{"formula": "MnP-type PdSi", "sg": "Pnma", "case": "(100) surface, 5.6 Å film", "xc": "PBE", "surface energy [J/m2]": 1.45}
{"formula": "cubic barium silver antimonide (Ba2AgSb)", "sg": "Fm-3m", "case": "(110) face, 11.6 Å film", "xc": "PBEsol", "electron affinity [eV]": 2.69}
{"formula": "hafnium zirconium sulfide (Hf2Zr3S10)", "case": "point defect As_S (site 1 of 5) in a sheet, 5% As", "xc": "PBEsol", "work function [eV]": 6.05}
{"formula": "Cd2AsBr", "sg": "P3m1", "case": "(11-20) surface, 4.2 Å film", "xc": "PBEsol", "surface energy [J/m2]": 0.27}
{"formula": "rhombohedral yttrium aluminum nitride (YAlN2)", "sg": "R-3m", "case": "(11-20) face, 9.6 Å film", "xc": "PBEsol", "theoretical band gap [eV]": 1.37}
{"formula": "monoclinic CoFe2Mn2NiPt2", "sg": "C2/m", "xc": "PBE", "net magnetic moment [μB/atom]": 1.93}
{"formula": "tetragonal barium iron arsenide", "sg": "I4/mmm", "case": "(101) face, 11.4 Å film", "xc": "PBE", "remark": "doubtful", "density of states within about 0.2 eV of the Fermi level [states/eV per atom]": 1.172}
{"formula": "orthorhombic Mn-Au-Al compound Mn2AuAl", "sg": "Pmmm", "case": "(110) face, 6.7 Å film", "xc": "PBE", "net magnetic moment [μB/atom]": 1.74}
{"formula": "hexagonal lanthanum scandium germanide (La3ScGe3)", "sg": "P-6m2", "case": "point defect Zr_Sc, 1 in 4", "xc": "RPBE", "density of states within about 0.4 eV of the Fermi level [states/eV per atom]": 0.706}
{"formula": "InSn", "sg": "P4/mmm", "xc": "r2SCAN", "density of states within about 0.4 eV of the Fermi level [states/eV per atom]": 0.520}
{"formula": "monoclinic BiBrCdS2", "sg": "C2/m", "case": "(010) face, 4.0 Å film", "xc": "PBEsol", "ionization energy [eV]": 6.32}
{"formula": "trigonal CHf4NS2", "sg": "P-3m1", "xc": "LDA", "density of states within about 0.4 eV of the Fermi level [states/eV per atom]": 0.319}